Simulation summary

NaICl6 in R-3 by r2SCAN+rVV10 -> density 2.82 g/cm³, energy above competing phases 33 meV/atom, cohesive energy 2.04 eV/atom
AcGaF6 in R-3 by r2SCAN+rVV10 -> density 6.96 g/cm³, cohesive energy 5.32 eV/atom
NbW in P4/nmm by r2SCAN -> density 13.67 g/cm³, energy above competing phases 18 meV/atom, cohesive energy 7.24 eV/atom, states at Fermi level 0.56 per eV per atom
Al2TaO4(PO4) in P2221 by r2SCAN+rVV10 -> density 3.34 g/cm³, energy above competing phases 151 meV/atom, cohesive energy 6.44 eV/atom
NaCuSn4Te5 in I-4 by r2SCAN -> density 5.94 g/cm³, energy above competing phases 39 meV/atom, cohesive energy 2.99 eV/atom
LiSr2AgH6 in Fm-3m by r2SCAN+rVV10 -> density 4.20 g/cm³, energy above competing phases 78 meV/atom, cohesive energy 2.71 eV/atom
Y3Sc2In3 in P63/mcm by r2SCAN -> density 5.42 g/cm³, energy above competing phases 17 meV/atom, cohesive energy 3.98 eV/atom, states at Fermi level 0.74 per eV per atom
LiCa2AlC2 in Ibam by r2SCAN+rVV10 -> density 2.80 g/cm³, cohesive energy 4.23 eV/atom
K4BaP2Se in I4/mcm by r2SCAN -> density 2.85 g/cm³, energy above competing phases 72 meV/atom, cohesive energy 2.74 eV/atom
La2ThGa in Cmcm by r2SCAN -> density 7.72 g/cm³, cohesive energy 4.41 eV/atom, states at Fermi level 1.18 per eV per atom
YReC in P42/mmc by r2SCAN+rVV10 -> density 9.51 g/cm³, energy above competing phases 396 meV/atom, cohesive energy 6.75 eV/atom, states at Fermi level 0.64 per eV per atom
NaLiS in P4/nmm by r2SCAN+rVV10 -> density 1.99 g/cm³, energy above competing phases -16 meV/atom, cohesive energy 3.35 eV/atom
Nb2O5 in Pbam by r2SCAN -> density 5.12 g/cm³, cohesive energy 6.72 eV/atom [measured: Nb2O5 (phase not stated): density = 4.568 g/cm³ (single crystal, specific gravity, crystals from hydrosulphate fusion), cohesive energy = 6.79 eV per atom]
Ba3In2I8 in C2 by r2SCAN+rVV10 -> density 4.94 g/cm³, energy above competing phases 49 meV/atom, cohesive energy 3.38 eV/atom
K3Au3BiSb in R3m by r2SCAN+rVV10 -> density 7.23 g/cm³, energy above competing phases 0 meV/atom, cohesive energy 2.90 eV/atom
CrNiB3 in Cmcm by r2SCAN -> density 6.08 g/cm³, cohesive energy 5.65 eV/atom, states at Fermi level 0.286 per eV per atom